DFT results

Calculations on the point defect Pd_Ru in TlRuF6 (space group #148) (1 out of 4) with HSE06 yield a theoretical widest gap near the Fermi level of 1.682 eV, a theoretical gap between filled and empty levels of 0.000 eV, a net spin moment of the cell of 8 μB and a largest spin moment on one atom of 1.885 μB. With r2SCAN0, we obtain for the neutral point defect V_Li in Ca2LiNTe (space group #123) (calculated in a cell of 30 atoms) a theoretical widest gap near the Fermi level of 1.342 eV, a theoretical gap between filled and empty levels of 0.000 eV, a net spin moment of the cell of 0.997 μB and a largest spin moment on one atom of 0.214 μB. With DD-RSH-CAM, we obtain for the point defect Au_Mg in MgLi2Br4 (space group #65) (1 out of 8) a theoretical widest gap near the Fermi level of 3.110 eV, a theoretical gap between filled and empty levels of 2.845 eV, a net spin moment of the cell of 1 μB and a largest spin moment on one atom of 0.446 μB. With r2SCAN, we obtain for the point defect Al_Zn (site 2 of 3) in Zn3Cd3S2Se4 (space group #8) (1 out of 9) a theoretical widest gap near the Fermi level of 1.518 eV and a theoretical gap between filled and empty levels of 0.000 eV. Calculations on ordered Mg1.5Cd0.5SnO4 (space group #12) with TPSS yield a theoretical widest gap near the Fermi level of 1.539 eV and a theoretical gap between filled and empty levels of 1.539 eV. Calculations on the point defect Sn_Al in Al2SrSe4 (space group #66) (1 out of 16) with PBEsol+D3 yield a theoretical widest gap near the Fermi level of 1.371 eV and a theoretical gap between filled and empty levels of 0.178 eV. Calculations on Rb2PoBr6 (space group #225) with PBEsol yield a theoretical widest gap near the Fermi level of 2.377 eV and a theoretical gap between filled and empty levels of 2.377 eV. With HSE06, we obtain for the neutral point defect V_Se in GaHg2CuSe4 (space group #121) (calculated in a cell of 32 atoms) a theoretical widest gap near the Fermi level of 1.090 eV and a theoretical gap between filled and empty levels of 1.090 eV.